Computed values

Cs5Se5U (space group C2/m); r2SCAN+rVV10; density-of-states mass of conduction electrons 7.8 mₑ; N_C (300 K) 5.5e+20 cm⁻³; E(next same-spin CB) − E(lowest CB) 0.01 eV; effective mass of holes 2.3 mₑ; m_h* (DOS) 7.0 mₑ; effective DOS N_v (T = 300 K) 4.6e+20 cm⁻³
Cs2Pr2ZrSe6 (space group C2/m); r2SCAN+rVV10; density-of-states mass of conduction electrons 0.84 mₑ; N_C (300 K) 1.9e+19 cm⁻³; energy offset of the second conduction band from the first 0.24 eV; effective mass of holes 0.79 mₑ; m_h* (DOS) 1.6 mₑ; effective DOS N_v (T = 300 K) 5.2e+19 cm⁻³
BaI2O6 (space group C2/c); r²SCAN; density-of-states mass of conduction electrons 2.4 mₑ; N_C (300 K) 9.1e+19 cm⁻³; energy offset of the second conduction band from the first 0.33 eV; effective mass of holes 2.5 mₑ; m_h* (DOS) 4.9 mₑ; effective DOS N_v (T = 300 K) 2.7e+20 cm⁻³
Ba5Bi2O2 (space group P4/mmm); r2SCAN+rVV10; density-of-states mass of conduction electrons 0.28 mₑ; N_C (300 K) 3.7e+18 cm⁻³; energy offset of the second conduction band from the first 0.57 eV; effective mass of holes 0.29 mₑ; m_h* (DOS) 0.51 mₑ; effective DOS N_v (T = 300 K) 9e+18 cm⁻³
C7H9NO2 (space group P-1); r2SCAN+rVV10; density-of-states mass of conduction electrons 9.1 mₑ; N_C (300 K) 6.9e+20 cm⁻³; energy offset of the second conduction band from the first 0.22 eV; effective mass of holes 5.5 mₑ; m_h* (DOS) 7.5 mₑ; effective DOS N_v (T = 300 K) 5.1e+20 cm⁻³
BCl20Cs3Zr7 (space group R-3c); r2SCAN+rVV10; density-of-states mass of conduction electrons 13 mₑ; N_C (300 K) 1.2e+21 cm⁻³; energy offset of the second conduction band from the first 0.00 eV; effective mass of holes 7.7 mₑ; m_h* (DOS) 6.7 mₑ; effective DOS N_v (T = 300 K) 4.4e+20 cm⁻³
La3AsS5Br2 (space group Cc); r2SCAN+rVV10; density-of-states mass of conduction electrons 2.0 mₑ; N_C (300 K) 7.2e+19 cm⁻³; energy offset of the second conduction band from the first 0.21 eV; effective mass of holes 1.3 mₑ; m_h* (DOS) 1.6 mₑ; effective DOS N_v (T = 300 K) 5.2e+19 cm⁻³
Gd2MoO3(SeO3)3 (space group P-1); r²SCAN; density-of-states mass of conduction electrons 10 mₑ; N_C (300 K) 8.3e+20 cm⁻³; E(next same-spin CB) − E(lowest CB) 0.01 eV; effective mass of holes 5.4 mₑ; m_h* (DOS) 5.7 mₑ; effective DOS N_v (T = 300 K) 3.4e+20 cm⁻³
Cl4F2PtRb2 (space group I4/mmm); r2SCAN+rVV10; density-of-states mass of conduction electrons 2.1 mₑ; N_C (300 K) 7.5e+19 cm⁻³; energy offset of the second conduction band from the first 1.00 eV; effective mass of holes 2.9 mₑ; m_h* (DOS) 6.5 mₑ; effective DOS N_v (T = 300 K) 4.1e+20 cm⁻³
C12H11NO3 (space group P-1); r2SCAN+rVV10; density-of-states mass of conduction electrons 6.8 mₑ; N_C (300 K) 4.5e+20 cm⁻³; energy offset of the second conduction band from the first 0.01 eV; effective mass of holes 9.3 mₑ; m_h* (DOS) 9.9 mₑ; effective DOS N_v (T = 300 K) 7.8e+20 cm⁻³
RbAcS2 (space group R-3m); r2SCAN+rVV10; density-of-states mass of conduction electrons 1.4 mₑ; N_C (300 K) 4.2e+19 cm⁻³; energy offset of the second conduction band from the first 2.10 eV; effective mass of holes 2.5 mₑ; m_h* (DOS) 6.6 mₑ; effective DOS N_v (T = 300 K) 4.3e+20 cm⁻³
Ba2MnO6Ru (space group C2/m); r2SCAN+U; density-of-states mass of conduction electrons 1.7 mₑ; N_C (300 K) 5.4e+19 cm⁻³; E(next same-spin CB) − E(lowest CB) 0.03 eV; exchange splitting between the conduction band minima of the two spin channels 1.57 eV; effective mass of holes 1.1 mₑ; m_h* (DOS) 2.0 mₑ
C5H5ClCuN2O3 (space group C2/c); r2SCAN+rVV10; density-of-states mass of conduction electrons 15 mₑ; N_C (300 K) 1.4e+21 cm⁻³; E(next same-spin CB) − E(lowest CB) 0.00 eV; effective mass of holes 21 mₑ; m_h* (DOS) 11 mₑ; effective DOS N_v (T = 300 K) 9.1e+20 cm⁻³
CsTl2AcCl6 (space group R3); r2SCAN+rVV10; density-of-states mass of conduction electrons 3.4 mₑ; N_C (300 K) 1.6e+20 cm⁻³; energy offset of the second conduction band from the first 0.24 eV; effective mass of holes 2.7 mₑ; m_h* (DOS) 2.5 mₑ; effective DOS N_v (T = 300 K) 9.7e+19 cm⁻³
La2N4W (space group Fddd); r²SCAN; density-of-states mass of conduction electrons 0.49 mₑ; N_C (300 K) 8.6e+18 cm⁻³; energy offset of the second conduction band from the first 1.08 eV; effective mass of holes 1.6 mₑ; m_h* (DOS) 2.8 mₑ; effective DOS N_v (T = 300 K) 1.2e+20 cm⁻³
C19H11NO2RuS (space group P-1); r2SCAN+rVV10; density-of-states mass of conduction electrons 5.7 mₑ; N_C (300 K) 3.4e+20 cm⁻³; energy offset of the second conduction band from the first 0.01 eV; effective mass of holes 13 mₑ; m_h* (DOS) 9.6 mₑ; effective DOS N_v (T = 300 K) 7.4e+20 cm⁻³
ClNO4S (space group P21/c); r2SCAN+rVV10; density-of-states mass of conduction electrons 21 mₑ; N_C (300 K) 2.4e+21 cm⁻³; energy offset of the second conduction band from the first 0.00 eV; effective mass of holes 11 mₑ; m_h* (DOS) 17 mₑ; effective DOS N_v (T = 300 K) 1.8e+21 cm⁻³
EuO6SbSr2 (space group P21/c); r²SCAN; density-of-states mass of conduction electrons 12 mₑ; N_C (300 K) 9.9e+20 cm⁻³; E(next same-spin CB) − E(lowest CB) 0.00 eV; exchange splitting between the conduction band minima of the two spin channels 3.40 eV; effective mass of holes 3.2 mₑ; m_h* (DOS) 1.9 mₑ